Q: What does DD-r2SCAN give for a Ni interstitial defect in monoclinic hafnium oxide (P21/c) (net spin 0 μB at charge 0 and 1 μB at charge -1) (remark: a lower electronic state was found; one charge is never the lowest (negative U); from an extrapolated curve; such barriers missed their lab check, and real ones can be far lower)?
A: The ΔEb for electron capture, q = 0 (classical, from potential energy curves along the configuration coordinate) is 0.02 eV and the Marcus activation energy for electron capture by the defect in charge state 0 is 0.03 eV.

Q: What does HSE give for a substitutional S impurity at the As site next to a Ga monovacancy in ZB gallium arsenide (net spin 1 μB at charge -1 and 0 μB at charge -2) (remark: from an extrapolated curve; such barriers missed their lab check, and real ones can be far lower)?
A: The classical hole trapping barrier from configuration-coordinate potential energy curves, defect charge -2 before capture is 0.31 eV.

Task: estimate the r²SCAN result for a substitutional Al impurity at the Si site next to a F interstitial defect in 4H-silicon carbide (on the hexagonal site of Si, net spin 0 μB at charge 0 and 1 μB at charge -1, in a metastable form at charge 0) (remark: a lower electronic state was found; one charge is never the lowest (negative U); the carrier changes its orbital on the way; one vibration describes it poorly; such barriers missed their lab check, and real ones can be far lower).
Answer: classical hole trapping barrier from configuration-coordinate potential energy curves, defect charge -1 before capture 0.03 eV

Task: estimate the HISS result for a vacancy of O in rutile TiO2 (P42/mnm) (net spin 0 μB at charge +2 and 1 μB at charge +1) (remark: depends on the cell's size; from an extrapolated curve; such barriers missed their lab check, and real ones can be far lower).
Answer: ΔEb for electron capture, q = +2 (classical, from potential energy curves along the configuration coordinate) 0.02 eV and Marcus activation energy for electron capture by the defect in charge state +2 0.02 eV